Compound  Symmetry  Case  Method  Result
tungsten carbide  R3m  -2.4% (0001) biaxial strain  rev-vdW-DF2  density of states within about 0.2 eV of the Fermi level 0.377 states/eV per atom; mean Fermi velocity 4.561 10⁵ m/s; energy relative to the unstrained cell 27.60 meV/atom; mean in-plane stress, positive in tension -18.45 GPa
Ag2SeP  R-3m  at a pressure of 5 GPa  PBE  density of states within about 0.2 eV of the Fermi level 0.475 states/eV per atom; mean Fermi velocity 7.019 10⁵ m/s